Simulation summary

Q: What does r2SCAN+rVV10 with HSE06 band edges give for a silver(100) (Fm-3m) contact to zinc diselenide (100) (Pa-3) (remark: this method failed a lab check: a barrier's change between two metals on one substrate)?
A: The electron barrier height is 1.65 eV and the hole barrier height is 0.00234 eV.

Task: estimate the r2SCAN+rVV10 with HSE06 band edges result for the interface between indium(101) and ilmenite-type magnesium titanate (0001).
Answer: electron barrier height 1.78 eV

Q: What does r2SCAN+rVV10 with HSE06 band edges give for a copper(100) (Fm-3m) contact to hafnium oxide (001) (P42/nmc), lattice match 4 (remark: this method failed a lab check: a barrier's change between two metals on one substrate)?
A: The electron barrier height is 1.59 eV and the hole barrier height is 4.71 eV.

Task: estimate the r2SCAN+rVV10 with HSE06 band edges result for Fm-3m Au(111) on Pnma BaBr2(100) (remark: this method failed a lab check: a barrier's change between two metals on one substrate).
Answer: electron barrier height 2.56 eV and hole barrier height 2.63 eV

Task: estimate the r2SCAN+rVV10 with HSE06 band edges result for Fm-3m DyH2(110) on I4/mmm Ba2ZrS4(001) (remark: this method failed a lab check: a barrier's change between two metals on one substrate; 4f levels left out).
Answer: electron barrier height -1.23 eV and hole barrier height 2.59 eV

Q: What does r2SCAN+rVV10 with HSE06 band edges give for P63/mmc Mg(0001) on R-3m RbLaS2(0001), fit 2 (remark: this method failed a lab check: a barrier's change between two metals on one substrate)?
A: The electron barrier height is 3.07 eV and the hole barrier height is 0.361 eV.

Q: What does r2SCAN+rVV10 with HSE06 band edges give for a NdZn(111) (Pm-3m) contact to LiRhO2(0001) (R-3m) (remark: this method failed a lab check: a barrier's change between two metals on one substrate; 4f levels left out)?
A: The electron barrier height is 0.564 eV and the hole barrier height is 2.82 eV.

Q: What does r2SCAN+rVV10 with HSE06 band edges give for a lanthanum(0001) (P63/mmc) contact to calcium orthostannate (010) (Pbam) (remark: this method failed a lab check: a barrier's change between two metals on one substrate)?
A: The electron barrier height is 0.155 eV and the hole barrier height is 4.32 eV.

Q: What does r2SCAN+rVV10 with HSE06 band edges give for an iridium(111) (Fm-3m) contact to Ca2PI(0001) (R-3m), lattice match 2 (remark: this method failed a lab check: a barrier's change between two metals on one substrate)?
A: The electron barrier height is 1.40 eV and the hole barrier height is 0.927 eV.

Task: estimate the r2SCAN with HSE06 band edges result for the indium phosphide (110)–hafnium interface (remark: this method failed a lab check: a barrier's change between two contacts on one III–V crystal; this method failed a lab check: a barrier's change between two nitrides or other such compounds on Si or Ge).
Answer: electron barrier height 0.317 eV and hole barrier height 1.02 eV

Q: What does r2SCAN+rVV10 with HSE06 band edges give for Fd-3m Ti2C(100) on I-42m Cu2HgSiTe4(001) (remark: this method failed a lab check: a barrier's change between two metals on one substrate)?
A: The electron barrier height is 0.273 eV and the hole barrier height is 0.420 eV.

Q: What does r2SCAN+rVV10 with HSE06 band edges give for a hafnium tritelluride (001) (P21/m) contact to cadmium chloride (0001) (R-3m) (remark: this method failed a lab check: a barrier's change between two metals on one substrate)?
A: The electron barrier height is 1.18 eV and the hole barrier height is 3.69 eV.